Simulation summary

Crystal  System  Method  Remark  Mean nearest-neighbour distance of zirconium [angstrom]  min. NN distance of Zr [angstrom]  Longest first-neighbour distance around the zirconium atom [angstrom]  Zr offset from the regular lattice position [angstrom]  Mean nearest-neighbour distance at the substitution site in the pristine host [angstrom]
rutile GeO₂ (P42/mnm) containing 7.5×10²⁰ cm⁻³ substitutional Zr on Ge sites (2.08% site fraction)  periodic array of neutral dopants, at the undoped r2SCAN lattice, site symmetry mmm  r2SCAN  not checked against measurements  2.037  2.036  2.038  0.00  1.888